First-principles data

| Compound | Symmetry | Case | measured | Functional | Result |
|---|---|---|---|---|---|
| ZrB8 | No. 8 | - | - | r2SCAN meta-GGA | density 4.00 g/cm3; energy relative to competing phases 98 meV atom⁻¹; atomization energy per atom 6.39 eV atom⁻¹; DOS at E_F 0.12 per eV per atom |
| SrScAlTiO6 | No. 4 | - | - | r2SCAN meta-GGA | density 4.76 g/cm3; energy relative to competing phases 100 meV atom⁻¹; atomization energy per atom 6.52 eV atom⁻¹ |
| ZnS | P6422 | - | ZnS (phase not stated): density 4.08 g/cm³; ZnS (β, F-43m): cohesive energy 3.17 eV per atom (298 K) | r2SCAN meta-GGA | density 4.56 g/cm3; atomization energy per atom 3.01 eV atom⁻¹ |
| PbF3 | No. 225 | - | - | r2SCAN+rVV10 | density 9.47 g/cm3; energy relative to competing phases 373 meV atom⁻¹; atomization energy per atom 3.42 eV atom⁻¹; DOS at E_F 0.29 per eV per atom |
| Cu5GaO3S | No. 36 | - | - | r2SCAN+rVV10 | density 6.12 g/cm3; energy relative to competing phases 149 meV atom⁻¹; atomization energy per atom 4.25 eV atom⁻¹ |
| FeAs3 | No. 204 | - | - | r2SCAN meta-GGA | density 6.49 g/cm3; energy relative to competing phases 22 meV atom⁻¹; atomization energy per atom 3.40 eV atom⁻¹; DOS at E_F 0.11 per eV per atom |
| SrSn2Sb2As4 | No. 164 | - | - | r2SCAN meta-GGA | density 5.91 g/cm3; atomization energy per atom 3.11 eV atom⁻¹; DOS at E_F 0.039 per eV per atom |
| SnSbTe | P-3m1 | - | - | r2SCAN+rVV10 | density 6.28 g/cm3; energy relative to competing phases 13 meV atom⁻¹; atomization energy per atom 3.10 eV atom⁻¹; DOS at E_F 0.03 per eV per atom |
| Fe2Al5Ge3 | P3m1 | - | - | r2SCAN meta-GGA | density 4.60 g/cm3; energy relative to competing phases 51 meV atom⁻¹; atomization energy per atom 4.01 eV atom⁻¹; DOS at E_F 0.21 per eV per atom |
| CaZnUO5 | No. 2 | - | - | r2SCAN meta-GGA | density 6.14 g/cm3; energy relative to competing phases 82 meV atom⁻¹; atomization energy per atom 5.84 eV atom⁻¹ |
| Mn2FeCo | P4/nmm | - | - | r2SCAN meta-GGA | density 7.33 g/cm3; energy relative to competing phases 45 meV atom⁻¹; atomization energy per atom 4.09 eV atom⁻¹; DOS at E_F 0.45 per eV per atom |
| Au7Mo2Te4 | No. 147 | NSP calculation | - | r2SCAN+rVV10 | density 12.37 g/cm3; atomization energy per atom 3.80 eV atom⁻¹; DOS at E_F 0.361 per eV per atom |